First-principles data

compound; space group; functional; remark; highest optical phonon frequency at Γ [cm⁻¹]
V5Cu; Cmmm, orthorhombic; DFT (PBEsol); without LO-TO splitting; 295
BaPtGa3; I4mm; PET-MAD-S 1.6 (machine-learned potential); without LO-TO splitting; 182
Ir6NiGa5; Immm; PET-OMat-S (machine-learned potential); without LO-TO splitting; 232
Rh2Co5; R-3m; DFT (PBEsol); without LO-TO splitting; 288
K2NbCl2Br4; C2/m, monoclinic; PET-MAD-S 1.6 (machine-learned potential); without LO-TO splitting; 316
ZrPd4Al3; R-3m, rhombohedral; DFT (PBEsol); without LO-TO splitting; 344
Ta8Zn; I4/mmm; PET-OMat-S (machine-learned potential); without LO-TO splitting; 175
SrAuAg; Pnma, orthorhombic; PET-OMat-S (machine-learned potential); without LO-TO splitting; 130
TiMo8; I4/mmm, tetragonal; PET-OMat-S (machine-learned potential); without LO-TO splitting; 269
Ag2RuBr6; R-3; rVV10; without LO-TO splitting; 210
Ba2Pt3Zn6; P-62m, hexagonal; PET-MAD-S 1.6 (machine-learned potential); without LO-TO splitting; 206
Ta5Mo2; I4/mmm, tetragonal; EAM (force field); without LO-TO splitting; 205
Cs2GeCl5Br; I4mm, tetragonal; DFT (PBEsol); without LO-TO splitting; 296
KIrF6; R-3m, rhombohedral; SevenNet-0 (machine-learned potential); without LO-TO splitting; 608
Au3Bi5Sb; P31m, trigonal; PET-OMat-S (machine-learned potential); without LO-TO splitting; 141
ordered Ta3W0.5Mo0.5; I4/mmm, tetragonal; DFT (PBEsol); without LO-TO splitting; 212
WSnS2Te2; Cm, monoclinic; rVV10; without LO-TO splitting; 327
SrAg2GeSi; I4mm; PET-OMat-S (machine-learned potential); without LO-TO splitting; 320
Co2PdNi; P-6m2, hexagonal; PET-OMat-S (machine-learned potential); without LO-TO splitting; 290
NaBaAgSnSe4; I-4, tetragonal; PBEsol+D3(BJ)+SOC; without LO-TO splitting; 239
LaAg2Zn2; I4/mmm, tetragonal; MACE-MPA-0 (machine-learned potential); without LO-TO splitting; 178
PbMnBr4; P2/m, monoclinic; rVV10; without LO-TO splitting; 168
YZrCu2Ga2; P-6m2, hexagonal; PET-OMat-S (machine-learned potential); without LO-TO splitting; 229
Sr2ZnGeN; P21/m, monoclinic; DFT (PBEsol); without LO-TO splitting; 567